3C-SiC [F-43m], vacancy of C next to a vacancy of Si, 3C polytype, charge +1, spin 3/2, about C3v symmetry by PBEsol on HSE06 geometries (remark: a state with opposed spins is lower; not HSE06's ground state) -> net spin magnetization summed over all C sites 2.71 electrons, net spin magnetization summed over all Si sites 0.29 electrons